{"formula": "monoclinic Ga₂Al₃AsSb₄ (010)", "sg": "Cm, no. 8", "case": "8.6 Å slab", "xc": "HSE06", "electron affinity [eV]": 3.88}
{"formula": "orthorhombic Mg₂Y₃Au₃Zn", "sg": "Amm2, no. 38", "xc": "HSE06", "DOS within ~0.2 eV of E_F [states/eV per atom]": 0.585}
{"formula": "tetragonal BaZn₂Si₂ (100)", "sg": "I4/mmm, no. 139", "case": "6.7 Å slab", "xc": "HSE06", "remark": "doubtful: it includes the strain energy of another functional's geometry", "E_surf [J/m2]": 0.87}
{"formula": "trigonal Ba₂SH₂ (112̄0)", "sg": "P3̄m1, no. 164", "case": "8.9 Å slab", "xc": "LDA", "electron affinity [eV]": 1.97}
{"formula": "monoclinic Ba₂OFAt", "sg": "C2/m, no. 12", "case": "Ba-site Na (Na_Ba) (5-fold site), 1/12 substitution", "xc": "PBEsol", "ΔE_sub [eV]": 4.13}
{"formula": "lithium tungstate-IV (001)", "sg": "C2/c, no. 15", "case": "12.5 Å slab", "xc": "HSE06", "electron affinity [eV]": 2.84}
{"formula": "monoclinic LiYW₂O₈ (lithium yttrium tungstate)", "sg": "P2/c, no. 13", "case": "Li-site Hg (Hg_Li), 1/4 substitution", "xc": "r2SCAN", "total magnetization of the cell [μB]": 1, "largest single-site spin moment (m_max) [μB]": 0.214}
{"formula": "hexagonal CdZn₂S₃", "sg": "P6₃mc, no. 186", "case": "Zn-site Au (Au_Zn) (site 2 of 2), 1/16 substitution", "xc": "PBEsol", "ΔE_sub [eV]": 2.58}
{"formula": "tetragonal BaSr₂CaSb₂O", "sg": "I4mm, no. 107", "xc": "r2SCAN", "orientationally averaged effective hole mass (harmonic average) [mₑ]": 0.312}
{"formula": "cubic Mg₂Sc₆O (111)", "sg": "Fm3̄m, no. 225", "case": "5.2 Å slab", "xc": "r2SCAN", "E_surf [J/m2]": 1.31}
{"formula": "CaMg2LaAg4", "sg": "R-3m", "case": "neutral La vacancy, 32-atom cell, from the pure elements", "xc": "r2SCAN+D3(BJ)+SOC", "remark": "doubtful: it includes the strain energy of another functional's geometry", "defect formation enthalpy ΔH_f [eV]": 1.80}
{"formula": "trigonal Mg₆IrBi₂", "sg": "P31m, no. 157", "case": "Ir-site Ag (Ag_Ir), 1/6 substitution", "xc": "HSE06", "remark": "doubtful", "ΔE_sub [eV]": 0.65}